r2SCAN run on In2AlN2As (space group P3m1), on the lattice of In2AlN2P finished: calculated band gap E_g = 0.00 eV
LDA run on Ca2Sn2GeP (space group P4mm) finished: DOS near E_F (about ±0.2 eV) = 0.424 states/eV per atom